DFT results

DFT (LDA) gives the anatase phase of TiO<sub>2</sub> (film with +2% equibiaxial strain in the (001) plane, I41/amd symmetry, undistorted anatase axes ordered a ≤ b) (remark: the same calculation in PBEsol on the r2SCAN+rVV10 structure missed its lab check) an ion-clamped dielectric constant in the a direction of 6.94, a b-axis optical permittivity of 6.94 and an optical-frequency dielectric constant for E ∥ c of 6.43.

rev-vdW-DF2 on r²SCAN+rVV10 geometries gives single Li atom on freestanding pristine monolayer WS<sub>2</sub> in the 1H phase (remark: not checked against measurements) a through-plane migration barrier across the sheet from the landing site of 4.75 eV.

r²SCAN+rVV10 gives O in place of N at the 180° domain wall on (10-10) in wurtzite AlN (the zigzag inversion boundary IDB*, charge +1, one defect per 93 Å² of wall) a shortest bond distance around O at the energetically preferred domain-wall site of 1.92 angstrom, a Bader partial charge of the oxygen atom at its most favorable site at the domain wall of -1.79 e, a shortest bond length of O in the energetically favored domain of 1.95 angstrom and a Bader charge on O in the energetically favoured domain of -1.80 e.

r²SCAN+rVV10 with PBEsol's Born charges and ε∞ predicts that Hf-site co-substituted SrHfO<sub>3</sub> perovskite (1 Y + 1 Nb, 8-f.u. cell) (lowest arrangement found, stress-free, space group P-1, pseudocubic axes a ≤ b ≤ c, single domain at 0 K and fixed strain) (remark: this method missed its lab check) has a mean static dielectric constant ε<sub>0</sub> of 38.9, a static dielectric constant ε<sub>0</sub> in the a direction of 45.3, a zero-frequency dielectric constant for E ∥ b of 41.8 and a c-axis static κ of 29.5.